Calculated properties

[RPBE] F diffusion along the coincidence-site-lattice interface between Rh(111) and N-terminated WC-structured TaN(0001), 16:13 surface unit cells, twist angle 13.9°, in-plane strain in TaN of 1.5% and 1.5% (remark: the same calculation in r2SCAN missed its lab check; an idealized interface; some host atoms leave their sites in the lowest form; the defect probably lies lower away from the interface): interstitial F migration energy along [-101] = 0.77 eV, interstitial F migration energy along [1-21] = 0.77 eV
[DFT-r2SCAN] F diffusion along the coincidence interface of Mo(110) with Si-terminated 3C-SiC(111), 6:5 surface unit cells, twist angle 19.5°, in-plane strain in SiC of 2.3% and 0.2% (remark: this method missed its lab check; an idealized interface): interstitial F migration energy along [-111] = 1.44 eV, interstitial F migration energy along [1-12] = 1.78 eV